vdW-DF run on HgZn6Se7 (space group R3m) finished: mean electron mass = 0.09 electron masses
PBEsol run on MnFe5CoGe (space group P2/m), +1% biaxial strain in the (100) plane finished: net moment = 1.74 μB per atom
r²SCAN run on ordered Sn2CdSe1.5Te1.5 (space group P2/m), at 2 gigapascals finished: density of states within about 0.4 eV of the Fermi level = 0.117 states/eV per atom
PET-OMat-S (machine-learned potential) run on InPSTe2 (space group Imm2) (remark: doubtful: it relaxed to a cell whose proportions differ from the given one's by over 8%) finished: volume = 31.2 Å³ per atom
B3LYP run on Na3Cu3As2Se2S6 (space group P1) finished: calculated band gap = 2.11 eV
rev-vdW-DF2 run on GeSc4STe6 (space group P-3m1) (remark: doubtful: the gap is so narrow that the bands may be crossed or inverted) finished: calculated smallest direct gap = 0.628 eV
optB86b-vdW run on Nb3B4 (space group Immm) finished: density of states within about 0.2 eV of the Fermi level = 0.300 states/eV per atom
r²SCAN run on tantalum disilicide (space group C2/m), uniaxial strain ∥ [001]: -2% finished: longest distance from Si to its first shell of neighbours = 2.811 Å, mean transverse strain = 0.305 %